Calculated properties

compound; space group; system; method; remark; result
B6 N3 P1 Sb2; P31m, No. 157; -; r2SCAN+SOC; doubtful: the cell and its end members may not have kept one structure; energy of mixing ΔE_mix (reference states: B₂NP and B₂NSb, both in space group P3m1) 51.13 meV per atom
lanthanum(III) hydride (LaH₃); Fm3̄m, No. 225; (110) facet, thickness t = 7.9 Å; GGA-PBE; -; "vertical distance between the film's topmost and bottommost nuclei 6.372 Å; minimum atomic pair distance r_min 2.278 Å"
Ge6 Pb1 Si5; P3m1, No. 156; Sb-for-Ge substitution (SbGe) (site 2 of 6), 1/18 substitution; AM05; doubtful; electronic density of states near the Fermi level (within about 0.4 eV) 0.214 states/eV per atom
O4 Sn1 Zr1; Pmma, No. 51; -; r²SCAN; doubtful; direction-averaged hole mass m_h (harmonic mean) 1.262 m_e
Al2 C2 Ti1 V3; P3m1, No. 156; neutral Al antisite on the Ti site (Al_{Ti}), 32-atom supercell, referenced to the pure elements; r2SCAN+rVV10; -; formation energy E_f 1.7 eV
Ce1 Pd2 Si2; I4/mmm, No. 139; (001) biaxial strain, ε_∥ = -1.6%; r²SCAN; -; electronic density of states near the Fermi level (within about 0.4 eV) 1.276 states/eV per atom
Co1 Fe1 Ni2 V12; Fm3̄, No. 202; -; WC; doubtful: it includes the strain energy of another functional's geometry; energy of mixing ΔE_mix (reference states: V₆CoNi and V₆FeNi, both in space group Pm3̄) -2.460 meV per atom
Al2 Br8 In1 Tl1; P1̄, No. 2; -; rev-vdW-DF2; -; formation energy per atom -1.2 eV per atom
Bi3SbSeTe5; Pm; sheet, 1 layer; PBE+D3(BJ); -; formation energy per atom -0.1 eV per atom
fluorite-type cobalt disilicide; -; (110) facet, thickness t = 9.5 Å; GGA-PBE; -; "⟨d_NN⟩ 2.307 Å; vertical distance between the film's topmost and bottommost nuclei 7.594 Å; minimum atomic pair distance r_min 2.305 Å"
Mn1 Zn1; Pm3̄m, No. 221; (110) facet, thickness t = 10.4 Å; GGA-PBEsol; -; surface energy γ 1.9 J m⁻²
Al1 In1 S3; Cm, No. 8; 2D form, N = 3 layers; revPBE+D3; doubtful; ionization potential 6.5 eV
Cd1 Cu3 S4; P3m1, No. 156; neutral vacancy on the Cu sublattice (VCu) (site 2 of 3), supercell size: 32 atoms; GGA-PBEsol; -; electronic density of states near the Fermi level (within about 0.4 eV) 0.685 states/eV per atom
Zn2InAl3O8; P1; neutral Al vacancy (site 1 of 3), 28-atom cell; LDA; -; "net magnetic moment of the simulation cell (spin only) 3 μB; highest spin moment of any atom 0.314 μB"
2H-carborundum; -; (101̄0) facet, H-passivated thin film, t = 8.0 Å; PBE+D3; -; electron affinity (EA) 1.9 eV
Al2 Ga1 In1 O6; R3, No. 146; neutral vacancy on the Ga sublattice (VGa), supercell size: 40 atoms; GGA-PBE; -; "net magnetic moment of the simulation cell (spin only) 3 μB; highest spin moment of any atom 0.377 μB"